Calculated properties

At the HSE06 on r2SCAN geometries level, a Zn atom (neighbours O at 1.91, 1.99 and 1.99 Å; H at 1.76 Å; nearest metal In at 2.93 Å; 1.76 Å from the defect) at an O vacancy with one H 3.3 Å away (charge 0; as H on metal; the missing O was bonded to 1 In, 1 Ga and 1 Zn; the metals nearest to the vacant site are In at 1.7 Å, Zn at 2.1 Å, In at 2.2 Å, Ga at 3.4 Å and In at 3.5 Å) in amorphous In-Ga-Zn-O (In:Ga:Zn = 2:1:2) (remark: a learned potential made the glass; this form is never the stable one in HSE06) shows a spin-up minus spin-down s-electron count in the atomic PAW sphere of -0.002 electrons, an α minus β p-electron population in the atom's PAW sphere of 0.001 electrons and an atomic d spin population ρd within the PAW radius of 0.007 electrons.